Within DFT-HSE06, the (0001) surface of hexagonal Pt₃In (space group P6₃/mmc, #194) (slab thickness = 4.6 Å) is found to have a density of states within about 0.2 eV of the Fermi level of 0.785 states/eV per atom.
Within HISS, the (112̄0) surface of hexagonal La₂AsSb (space group P6₃/mmc, #194) (slab thickness = 11.0 Å) (remark: doubtful: the gap is so narrow that the bands may be crossed or inverted) is found to have a theoretical band gap of 0.1 eV.
Within DFT-HSE06, the neutral Ba vacancy (12-fold site) in tetragonal Ba₃Ti₂S₇ (space group I4/mmm, #139) (supercell size: 24 atoms, reference: pure elements) (remark: doubtful: it includes the strain energy of another functional's geometry) is found to have a defect formation energy of 7.8 eV.
monoclinic HfZr₂Fe₂Co₇ (space group C2, #5) was studied in DFT-r2SCAN, where its theoretical band gap equals 0.0 eV.